DFT results

CoAlO3 (R32), no spin by r2SCAN+U => bulk modulus B_0 265 GPa
gamma-Ag2WO4 (Fd-3m) by r2SCAN+rVV10 => bulk modulus B_0 91 GPa
copper gold sulfide (CuAuS) (Cmcm) by r2SCAN+rVV10 => bulk modulus B_0 71 GPa
Hf-Fe-In-Al compound HfFeInAl4 (P4/mmm) by r²SCAN => bulk modulus B_0 104 GPa
Hf1 Se2 Si2 Zr1 (P4/nmm) by r²SCAN => bulk modulus B_0 65 GPa
Ba3 C4 Cl14 Tb8 (P-3) by r2SCAN+rVV10 => bulk modulus B_0 26 GPa
Ba-Hg-Sn compound Ba3HgSn2 (Pmn2_1) by r2SCAN+rVV10 => bulk modulus B_0 24 GPa
gadolinium ruthenium boride (GdRu2B2) (Fddd) by r²SCAN => bulk modulus B_0 189 GPa